Calculated properties

formula & space group & method & result \\
\hline
Zr$_{5}$RhCu$_{4}$ & #123 & r2SCAN & nearest-neighbour Zr–Cu distance 2.81 Å; nearest-neighbour Zr–Rh distance 2.83 Å \\
ZrTiCu$_{2}$Ge$_{4}$ & #99 & r2SCAN & nearest-neighbour Cu–Ge distance 2.46 Å; smallest germanium–germanium separation d$_{min}$ 2.64 Å; nearest-neighbour Ti–Ge distance 2.73 Å; nearest-neighbour Zr–Ge distance 2.78 Å \\
K$_{6}$CoS$_{4}$ & #186 & r²SCAN+rVV10 & nearest-neighbour Co–S distance 2.36 Å; nearest-neighbour K–S distance 3.10 Å \\
Cs$_{2}$EuH$_{4}$ & #139 & r²SCAN+rVV10 & nearest-neighbour Eu–H distance 2.35 Å; nearest-neighbour Cs–H distance 3.06 Å \\
PbFCl-type barium chloride fluoride & - & r2SCAN & nearest-neighbour Ba–F distance 2.65 Å; nearest-neighbour Ba–Cl distance 3.23 Å \\
Cs$_{6}$Br$_{3}$ClF$_{2}$ & #12 & r²SCAN+rVV10 & nearest-neighbour Cs–F distance 3.07 Å; nearest-neighbour Cs–Cl distance 3.36 Å; nearest-neighbour Cs–Br distance 3.42 Å \\
C28H40NiO2P2 & P-1 & r²SCAN+rVV10 & nearest-neighbour H–C distance 1.08 Å; nearest-neighbour C–O distance 1.31 Å; smallest carbon–carbon separation d$_{min}$ 1.37 Å; nearest-neighbour C–P distance 1.76 Å; nearest-neighbour Ni–O distance 1.85 Å \\
Sc$_{2}$PdZn$_{6}$ & #12 & r2SCAN & nearest-neighbour Pd–Zn distance 2.47 Å; smallest zinc–zinc separation d$_{min}$ 2.50 Å; nearest-neighbour Sc–Zn distance 2.86 Å \\